When BaGa2F8 [P4/mmm, #123] is calculated with r2SCAN+rVV10, the crystal density is 4.08 g cm⁻³ and the cohesion energy is 4.65 eV atom⁻¹.

When ordered Ba0.5Sr0.5S2 [P2/c, #13] is calculated with r2SCAN+rVV10, the total magnetic moment per atom is 0.00 μB per atom.